Within SevenNet-0+D3(BJ) (machine-learned potential), the (100) surface of In6PSb5 in C2 (6.8 Å film) is found to have a γ_surf of 0.48 J/m^2.
Within DFT (r2SCAN), the (10-10) face of Y3IrNi2Al3 in P-62m (18.1 Å film) is found to have an electronic density of states near the Fermi level (within about 0.2 eV) of 0.819 states/eV per atom.
PdAuIn4 in P4/mmm was studied in DFT (PBEsol), where its formation enthalpy equals -0.34 eV per atom.
Within DFT (r2SCAN), the (101) surface of MgGa2Te4 in I-42m (5.4 Å film) is found to have an IP of 5.69 eV.
Within DFT (PBEsol), Cs3AgAuI in C2/c is found to have an average volume per atom of 51.0 Å^3/atom.
Within DFT (r2SCAN), neutral interstitial nitrogen (N_{i}) in Au2Cu in P-62m (27-atom cell) is found to have a max. displacement of host atoms of 0.243 Å.
Within PBEsol+U, a thin (010)-oriented layer of RbCo3O6 (about 13 Å thick (on the ordered crystal's own axes), with Ir for the outermost Co) is found to have a magnetization M of 0.60 μ_B/atom.
A neutral missing germanium atom (v_{Ge}) (site 3 of 4) in ordered Ge0.4Si0.6 in Cm (30-atom cell, Ge-rich) was studied in SevenNet-0 (machine-learned potential), where its formation enthalpy equals 2.28 eV.
Within DFT (r2SCAN), Ta4NbMo3 in Pmmm is found to have a lattice parameter along the a axis of 3.236 Å, a unit-cell edge length b of 4.580 Å and a unit-cell edge length c of 9.158 Å.
Within hybrid DFT (HSE06), IrNi2Ge in P4/mmm is found to have an electronic density of states near the Fermi level (within about 0.4 eV) of 0.464 states/eV per atom.
A 2D sheet of ZrS2 in R-3m (3 layers) was studied in DFT-LDA, where its electron affinity χ equals 5.78 eV.
The (10-10) face of PtAu in P63/mmc (14.5 Å film) was studied in DFT-LDA, where its workfunction equals 5.84 eV.
Neutral antisite phosphorus on the gallium sublattice (P_{Ga}) (site 4 of 5) in Ga5AlPSb5 in P1 (24-atom cell, from the pure elements) was studied in optPBE-vdW (remark: doubtful: it includes the strain energy of another functional's geometry), where its formation enthalpy equals 1.63 eV.
A lead-on-tin substitution (Pb_{Sn}) in zeta-Cu10Sn3 in P63/m (1 in 6) was studied in r2SCAN+SOC, where its electronic density of states near the Fermi level (within about 0.4 eV) equals 0.222 states/eV per atom.
Within r2SCAN+SOC, the (001) surface of Hf2IrPd in Cmcm (8.6 Å film) (remark: doubtful: it includes the strain energy of another functional's geometry) is found to have a γ_surf of 1.94 J/m^2.
MgSnBi2 in I-42d was studied in PET-MAD-S 1.6+D3(BJ) (machine-learned potential), where its modulus of rigidity (Hill average) equals 12.78 GPa, its Hill-averaged Young's modulus equals 34.21 GPa, its C11 equals 44.61 GPa, its C12 equals 30.96 GPa, its C13 equals 29.53 GPa and its C33 equals 47.72 GPa.
The (100) surface of Zr8Cu in I4/mmm (9.5 Å film) was studied in DFT (PBEsol), where its electronic density of states near the Fermi level (within about 0.2 eV) equals 1.282 states/eV per atom.
Within hybrid DFT (HSE06), the (001) surface of Ca2BiF in P21/c (3.4 Å film) is found to have a theoretical electronic band gap of 1.42 eV.
Within DFT (r2SCAN), Zn2Si2PSb2As in C2 is found to have a directional harmonic mean hole mass ⟨1/mh*⟩⁻¹ of 0.171 m_e.
The (11-20) face of BaPd2Ga in R-3m (13.1 Å film) was studied in hybrid DFT (HSE06), where its electronic density of states near the Fermi level (within about 0.2 eV) equals 0.470 states/eV per atom.
Within DFT (r2SCAN), Zr substituting for Ti in calcite-type TiBO3 in R-3c (1 in 8) (remark: doubtful: the run may have ended in a false, metastable or unconverged electronic or spin state) is found to have a spin polarisation of the electronic states near the Fermi level of 96.28 %.
Within PET-OMAD-S (machine-learned potential), the (110) face of ordered Hf0.25Zr0.75N in P4/mmm (6.8 Å film) is found to have a γ_surf of 1.41 J/m^2.
Within MACE-MPA-0 (machine-learned potential), Li3Ba3SbBi2 in P-62m is found to have a bulk elastic modulus of 25 GPa.
Within DFT (PBEsol), neutral interstitial hydrogen (H_{i}) in YCuSe2 in P3m1 (36-atom cell) is found to have a theoretical maximum bandgap in the neighbourhood of the Fermi energy of 0.855 eV.
Within DFT (r2SCAN), a neutral missing iridium atom (v_{Ir}) in MgIr2O6 in P42/mnm (36-atom cell) is found to have an electronic density of states near the Fermi level (within about 0.4 eV) of 0.468 states/eV per atom.
A cadmium-on-vanadium substitution (Cd_{V}) in A15 V3Pd (1 in 24) was studied in BEEF-vdW, where its electronic density of states near the Fermi level (within about 0.4 eV) equals 1.264 states/eV per atom.
Ni3AgAl4 in P4/mmm was studied in DFT (PBEsol), where its electronic density of states near the Fermi level (within about 0.2 eV) equals 0.328 states/eV per atom, its modulus of rigidity (Hill average) equals 64.79 GPa, its Hill-averaged Young's modulus equals 169.9 GPa, its C11 equals 212.8 GPa, its C12 equals 125.9 GPa and its C13 equals 124.4 GPa.
A silicon-on-germanium substitution (Si_{Ge}) in CrCoGe in P63/mmc (1 in 12) was studied in DFT (r2SCAN), where its energy of substitution equals -0.59 eV.
A sheet of Sn2O3 in C2/m (1 layer) was studied in r2SCAN+D3(BJ), where its electron affinity χ equals 3.21 eV.
A15 Nb3Pt in Pm-3n was studied in r2SCAN+D3(BJ)-ATM, where its electronic density of states near the Fermi level (within about 0.4 eV) equals 1.050 states/eV per atom.
Bi2LaAlO6 in R3 was studied in DFT (r2SCAN), where its formation enthalpy equals -2.29 eV per atom.
The (010) face of Ru2CuAl3 in Cmmm (6.2 Å film) was studied in DFT-LDA (remark: doubtful: it includes the strain energy of another functional's geometry), where its γ_surf equals 2.33 J/m^2.